Simulation summary

HfCl<sub>4</sub> adsorbed on CH<sub>3</sub>-terminated Si(111), with one CH<sub>3</sub> on each top Si atom (non-dissociative adsorption, θ = 0.87 nm⁻²) was studied in HSE06-D3//r2SCAN+rVV10 (remark: not checked against measurements), where its binding energy to the surface (negative if bound) equals -0.47 eV.